Simulation summary

Task: estimate the r2SCAN result for Mo5V4Zr in P4/mmm, No. 123.
Answer: average volume per atom 15.1 Å³ per atom

Q: What does r2SCAN give for ZnPd3Sb in P21/m, No. 11?
A: The Pd-4d N(EF) per eV per Pd atom is 0.26, the Zn-3d N(EF) per eV per Zn atom is 0.007, the Sb-5s N(EF) per eV per Sb atom is 0.11 and the Sb-5p N(EF) per eV per Sb atom is 0.49.

Task: estimate the r2SCAN result for Ni2Ge3S3 in R-3, No. 148.
Answer: formation energy -0.33 eV per atom

Task: estimate the r2SCAN result for GaSc4GeO in Cmcm, No. 63.
Answer: Ge local moment -0.03 μB